{"compound": "otherwise clean GaAs(001)-β2(2×4)", "system": "reaction SH* → S* + H* (decomposition of an adsorbed fragment; the group's H moves to a surface As atom that is three or more bonds from its site, and its S atom bonds to a surface Ga atom that is two bonds from its site) at a threefold atom at the trench's edge and the dimer atom that it bears (Ga-SH and As-H), 2.55 nm² cell", "method": "r2SCAN+rVV10", "bond distance of the new H-As bond in the product state [Å]": 1.51, "bond distance of the new S-Ga bond in the product state [Å]": 2.37}